{"formula": "monoclinic YScIn2Te4", "sg": "P2/m", "xc": "HSE06", "computed band gap in the presence of spin-orbit coupling [eV]": 0.00}
{"formula": "trigonal V3Te2Se4", "sg": "P3m1", "xc": "r²SCAN+rVV10", "computed band gap in the presence of spin-orbit coupling [eV]": 0.00}
{"formula": "orthorhombic Nb4PtC2", "sg": "Cmcm", "xc": "r2SCAN", "computed band gap in the presence of spin-orbit coupling [eV]": 0.00}
{"formula": "Sr3Fe2HfO9", "sg": "P-3m1", "xc": "r²SCAN+U", "computed band gap in the presence of spin-orbit coupling [eV]": 0.00}
{"formula": "monoclinic La3BiNTe", "sg": "P21/m", "xc": "HSE06", "computed band gap in the presence of spin-orbit coupling [eV]": 0.00}
{"formula": "hexagonal TaTcSi", "sg": "P-62m", "xc": "r2SCAN", "computed band gap in the presence of spin-orbit coupling [eV]": 0.00}
{"formula": "cubic MgHfPtCu", "sg": "F-43m", "xc": "r2SCAN", "computed band gap in the presence of spin-orbit coupling [eV]": 0.00}
{"formula": "ScHfS3", "sg": "P21/m", "xc": "r2SCAN", "computed band gap in the presence of spin-orbit coupling [eV]": 0.00}
{"formula": "PtTeS", "sg": "C2/m", "xc": "HSE06", "computed band gap in the presence of spin-orbit coupling [eV]": 0.00}
{"formula": "orthorhombic Y2Ni5Pt5", "sg": "Pmmm", "xc": "r2SCAN", "computed band gap in the presence of spin-orbit coupling [eV]": 0.00}
{"formula": "tetragonal LaMg9Pt2", "sg": "I41/amd", "xc": "r2SCAN", "computed band gap in the presence of spin-orbit coupling [eV]": 0.00}
{"formula": "tetragonal LaAuTe", "sg": "P4/nmm", "xc": "r²SCAN+rVV10", "computed band gap in the presence of spin-orbit coupling [eV]": 0.00}
{"formula": "monoclinic SrAuIn2", "sg": "P21/m", "xc": "r2SCAN", "computed band gap in the presence of spin-orbit coupling [eV]": 0.00}
{"formula": "Y3In3ZrTe8", "sg": "R-3m", "xc": "HSE06", "computed band gap in the presence of spin-orbit coupling [eV]": 0.00}
{"formula": "monoclinic La3Pt4Ge6", "sg": "P21/m", "xc": "r2SCAN", "computed band gap in the presence of spin-orbit coupling [eV]": 0.00}
{"formula": "CaOsO4", "sg": "Cmcm", "xc": "HSE06", "computed band gap in the presence of spin-orbit coupling [eV]": 0.00}
{"formula": "tetragonal Th3Cu4P4O2", "sg": "I4/mmm", "xc": "HSE06", "computed band gap in the presence of spin-orbit coupling [eV]": 0.00}
{"formula": "orthorhombic Ti6Mn5Ir", "sg": "Immm", "xc": "r2SCAN", "computed band gap in the presence of spin-orbit coupling [eV]": 0.00}
{"formula": "tetragonal Ac4NiGa3O12", "sg": "I4/mmm", "xc": "HSE06", "computed band gap in the presence of spin-orbit coupling [eV]": 1.69}
{"formula": "hexagonal ScAgSn", "sg": "P63mc", "xc": "HSE06", "computed band gap in the presence of spin-orbit coupling [eV]": 0.00}
{"formula": "Hf3Pd2PtAl3", "sg": "P-6", "xc": "r2SCAN", "computed band gap in the presence of spin-orbit coupling [eV]": 0.00}
{"formula": "tetragonal CoPt3", "sg": "I4/mmm", "xc": "r2SCAN", "computed band gap in the presence of spin-orbit coupling [eV]": 0.00}
{"formula": "orthorhombic BiRh2O5", "sg": "Cmcm", "xc": "HSE06", "computed band gap in the presence of spin-orbit coupling [eV]": 0.00}
{"formula": "Sr2GeSbAs", "sg": "P21/m", "xc": "HSE06", "computed band gap in the presence of spin-orbit coupling [eV]": 0.00}